Simulation summary

6-cation-layer unsupported (101) slab of anatase TiO2 (space group I41/amd), 2×1 cell, bare, doped with 2 Ga for Ti and 1 O vacancy per 39 Å² cell, dopants in the second cation layer | one-shot HSE06 on r²SCAN+rVV10 orbitals and geometries (remark: not checked against measurements) | solution energy (taking up β-Ga2O3 and giving off rutile TiO2): 0.864 eV per Ga
Pca2_1 Hf0.5Zr0.5O2 (001) slab in vacuum (6 cation layers), polar axis c, Hf and Zr in alternate planes, 1×2 cell, with 2 × (OH⁻ added on the positive face and H⁺ added on the negative face), doped with 2 Ga for Hf and 1 O vacancy per 53 Å² cell, dopants in the middle layers | r²SCAN on r²SCAN+rVV10 geometries (remark: not checked against measurements; the doped film is only metastable; includes a lasting rearrangement of the host; includes a rearrangement of a face) | Ga solution energy with β-Ga2O3 as the Ga source and monoclinic HfO2 as the sink: 0.676 eV per Ga